DFT results

According to ωB97M-V/SMD//B3LYP-D4, the breaking of the Si-N bond by HF2⁻(aq) in SiN_x modeled as the cluster Si(NHSiH3)(NH2)2-NH2 (3 further explicit waters, etchant at 1 mol/L, associative path) (remark: this method missed its lab check; the change with temperature is unreliable; ωB97M-V's Si-N barriers are far below those from measured etch rates) has a Gibbs energy barrier at 80 °C (largest rise from the reactants or any minimum reached first) of 38.2 kJ/mol and a log10 of the Eyring rate per bond in s⁻¹ (80 °C, 1 mol/L of etchant) of 7.2. At the ωB97M-V/SMD//B3LYP-D4 level, the aqueous oxidation of the Si-Ge bond of SiH2F-GeH3 (a cluster model of SiGe) by HO2⁻ (3 further explicit waters, etchant at 1 mol/L, multistep oxidation) (remark: this method missed its lab check; the change with temperature is unreliable; another path, with a much lower barrier, may be taken instead; ωB97M-V's barriers for Ge and SiGe are far above those from measured etch rates) shows a Gibbs energy barrier at 80 °C (largest rise from the reactants or any minimum reached first) of 36.6 kJ/mol and a log10 of the Eyring rate per bond in s⁻¹ (80 °C, 1 mol/L of etchant) of 7.4. At the ωB97M-V/SMD//B3LYP-D4 level, the aqueous cleavage of the Si-O bond of Si(OH)3-OSi(OH)3 (a cluster model of SiO2) by water (helped by H2PO4⁻) (3 further explicit waters, etchant at 1 mol/L, associative path) (remark: this method missed its lab check; the change with temperature is unreliable) shows a Gibbs energy barrier at 80 °C (largest rise from the reactants or any minimum reached first) of 67.9 kJ/mol, a log10 of the Eyring rate per bond in s⁻¹ (80 °C, 1 mol/L of etchant) of 2.8, a Gibbs energy barrier at 160 °C (largest rise from the reactants or any minimum reached first) of 84.2 kJ/mol and a log10 of the Eyring rate per bond in s⁻¹ (160 °C, 1 mol/L of etchant) of 2.8. According to ωB97M-V/SMD//B3LYP-D4, the aqueous Ga(OH)2(H2O)-OGa(OH)2(H2O) + NH3 reaction (Ga–O cleavage, Ga2O3 cluster model) (3 further explicit waters, etchant at 1 mol/L, a path on which the metal first binds the new group) (remark: this method missed its lab check; the change with temperature is unreliable; the metal has fewer neighbors than in many solids, so may react far more easily than its film; the metal may hold too few waters; ωB97M-V's barriers on metals are below measured ones; forms with a further bridge, which can be much lower, were left out) has a Gibbs energy barrier at 80 °C (largest rise from the reactants or any minimum reached first) of 38.5 kJ/mol and a log10 of the Eyring rate per bond in s⁻¹ (80 °C, 1 mol/L of etchant) of 7.2. At the ωB97M-V/SMD//B3LYP-D4 level, the wet chemical oxidation of the In-As bond in InAs (cluster model In(OH)2(H2O)-AsH2) by aqueous Cl2 (3 further explicit waters, etchant at 1 mol/L, multistep oxidation) (remark: this method missed its lab check; the change with temperature is unreliable; the metal has fewer neighbors than in many solids, so may react far more easily than its film; the metal may hold too few waters; ωB97M-V's barriers on metals are below measured ones) shows a Gibbs energy barrier at 80 °C (largest rise from the reactants or any minimum reached first) of 43.8 kJ/mol and a log10 of the Eyring rate per bond in s⁻¹ (80 °C, 1 mol/L of etchant) of 6.4. At the ωB97M-V/SMD//B3LYP-D4 level, the oxidation of the Ge-H bond in the SiGe cluster model GeH(SiH3)F-H by aqueous peracetic acid (3 further explicit waters, etchant at 1 mol/L, multistep oxidation) (remark: this method missed its lab check; the change with temperature is unreliable; B3LYP-D4 and ωB97M-V disagree, so the saddle may be misplaced; probably too high, as this functional overestimates saddles with a long O-O bond; ωB97M-V's barriers for Ge and SiGe are far above those from measured etch rates) shows a Gibbs energy barrier at 80 °C (largest rise from the reactants or any minimum reached first) of 139.0 kJ/mol and a log10 of the Eyring rate per bond in s⁻¹ (80 °C, 1 mol/L of etchant) of -7.7. According to ωB97M-V/SMD//B3LYP-D4, the aqueous oxidation of the Si-H bond of Si(OSiH3)(SiH3)2-H (a cluster model of silicon's native oxide) by H2O2 (3 further explicit waters, etchant at 1 mol/L, multistep oxidation) (remark: this method missed its lab check; the change with temperature is unreliable) has a Gibbs energy barrier at 80 °C (largest rise from the reactants or any minimum reached first) of 140.1 kJ/mol and a log10 of the Eyring rate per bond in s⁻¹ (80 °C, 1 mol/L of etchant) of -7.9. At the ωB97M-V/SMD//B3LYP-D4 level, water attack on the SiN_x model cluster Si(NH2)3-NHSi(OH)3 in the aqueous phase with rupture of the Si–N bond (3 further explicit waters, in pure water, associative path) (remark: this method missed its lab check; the change with temperature is unreliable; probably overstates the barrier, as another protonated group would leave first; ωB97M-V's Si-N barriers are far below those from measured etch rates) shows a Gibbs energy barrier at 80 °C (largest rise from the reactants or any minimum reached first, even off the path) of 67.6 kJ/mol, a log10 of the Eyring rate per bond in s⁻¹ (80 °C, in pure water) of 2.9, a Gibbs energy barrier at 160 °C (largest rise from the reactants or any minimum reached first, even off the path) of 70.6 kJ/mol and a log10 of the Eyring rate per bond in s⁻¹ (160 °C, in pure water) of 4.4. At the ωB97M-V/SMD//B3LYP-D4 level, aqueous Si-Sn scission with HF2⁻ as the etching species (SiH3-SnH3 cluster for SiGeSn) (3 further explicit waters, etchant at 1 mol/L, associative path) (remark: this method missed its lab check; the change with temperature is unreliable) shows a Gibbs energy barrier at 80 °C (largest rise from the reactants or any minimum reached first) of 68.3 kJ/mol and a log10 of the Eyring rate per bond in s⁻¹ (80 °C, 1 mol/L of etchant) of 2.8. According to ωB97M-V/SMD//B3LYP-D4, the aqueous cleavage of the Hf-N bond of Hf(NH2)3-NHHf(NH2)3 (a cluster model of a nitrogen-rich nitride of Hf) by H2O2 (keeping its O-O bond) (3 further explicit waters, etchant at 1 mol/L, a path on which the metal first binds the new group) (remark: this method missed its lab check; the change with temperature is unreliable; rough, as its top isn't a saddle; the metal has fewer neighbors than in many solids, so may react far more easily than its film; the metal may hold too few waters; ωB97M-V's barriers on metals are below measured ones; forms with a further bridge, which can be much lower, were left out) has a Gibbs energy barrier at 80 °C (largest rise from the reactants or any minimum reached first, even off the path) of 49.7 kJ/mol and a log10 of the Eyring rate per bond in s⁻¹ (80 °C, 1 mol/L of etchant) of 5.5. At the ωB97M-V/SMD//B3LYP-D4 level, the H3PO4-promoted aqueous-phase hydrolysis of the Si-N linkage in the Si(CH3)3-NHSiH3 cluster representing SiCN (3 further explicit waters, etchant at 1 mol/L, direct path with no adduct) (remark: this method missed its lab check; the change with temperature is unreliable; ωB97M-V's Si-N barriers are far below those from measured etch rates) shows a Gibbs energy barrier at 80 °C (largest rise from the reactants or any minimum reached first) of 58.6 kJ/mol, a log10 of the Eyring rate per bond in s⁻¹ (80 °C, 1 mol/L of etchant) of 4.2, a Gibbs energy barrier at 160 °C (largest rise from the reactants or any minimum reached first) of 74.1 kJ/mol and a log10 of the Eyring rate per bond in s⁻¹ (160 °C, 1 mol/L of etchant) of 4.0. According to ωB97M-V/SMD//B3LYP-D4, the aqueous cleavage of the Ge-H bond of GeH3-H by F⁻ (3 further explicit waters, etchant at 1 mol/L, direct path with no adduct) (remark: this method missed its lab check; the change with temperature is unreliable; ωB97M-V's barriers for Ge and SiGe are far above those from measured etch rates) has a Gibbs energy barrier at 80 °C (largest rise from the reactants or any minimum reached first) of 179.0 kJ/mol and a log10 of the Eyring rate per bond in s⁻¹ (80 °C, 1 mol/L of etchant) of -13.6.